Calculated properties

| Crystal | Space group | Theory | Calculated smallest valence-to-conduction band gap at the same k-point [eV] |
|---|---|---|---|
| HfO8SiSn2 | Cmmm | hybrid DFT (HSE06) | 4.096 |